Q: What does r2SCAN+rVV10 give for (0001)-oriented wurtzite GaN between short-circuited (110)-oriented CoAl electrodes (8 cation planes thick, CsCl-type CoAl strained to fit the film, abrupt single-domain model, at the interface that the polarization points away from) (remark: not checked against measurements)?
A: The areal density of contacts between nitrogen in the film and aluminum in the electrode is 9.1 per nm², the shortest contact distance between film N and electrode Al atoms is 1.94 angstrom, the mean contact distance d(N_film–Al_electrode) is 2.02 angstrom, the areal density of contacts between nitrogen in the film and cobalt in the electrode is 6.8 per nm², the shortest contact distance between film N and electrode Co atoms is 2.08 angstrom and the mean contact distance d(N_film–Co_electrode) is 2.17 angstrom.